Relaxed structures from a DFT study of the gas-phase ligand exchange HfH(CH3O)3 + AlH3 → HfH2(CH3O)2 + AlH2(CH3O)

They can include metastable forms and fragments. Learned potentials proposed many of the starting structures.

The products' complex (1 Al, 3 C, 13 H, 1 Hf and 3 O atoms, singlet), relaxed in ωB97X-D3(BJ):
21
pbc="F F F"
Hf -0.063 0.919 0.445
C 1.157 -2.034 -0.114
H 1.666 -2.263 -1.063
H 1.894 -1.662 0.611
H 0.695 -2.953 0.281
O 0.157 -1.043 -0.327
C 2.835 0.867 2.041
H 3.476 1.687 1.674
H 3.363 -0.088 1.869
H 2.69 0.993 3.127
O 1.603 0.879 1.381
C -2.825 1.229 -1.245
H -2.821 1.35 -2.34
H -3.773 0.765 -0.93
H -2.747 2.224 -0.781
O -1.728 0.422 -0.838
H 0.231 2.44 -0.599
Al -1.339 -1.268 -1.385
H -1.219 1.23 1.876
H -0.948 -1.328 -2.926
H -2.304 -2.365 -0.757

The reactants' complex (1 Al, 3 C, 13 H, 1 Hf and 3 O atoms, singlet), relaxed in ωB97X-D3(BJ):
21
pbc="F F F"
Hf -0.075 -0.081 -0.07
C 2.687 -1.387 -1.34
H 2.454 -2.439 -1.578
H 3.51 -1.373 -0.604
H 3.039 -0.892 -2.262
O 1.563 -0.734 -0.832
C 0.407 0.564 3.124
H 0.286 1.652 3.267
H 1.447 0.29 3.368
H -0.266 0.042 3.825
O 0.098 0.203 1.808
C -0.898 2.731 -1.6
H -0.82 3.599 -0.922
H -0.321 2.953 -2.514
H -1.959 2.606 -1.881
O -0.412 1.578 -0.981
H -0.612 -2.082 -0.07
Al -2.291 -1.985 -0.156
H -2.126 -0.311 -0.25
H -2.772 -2.538 -1.564
H -2.939 -2.398 1.23
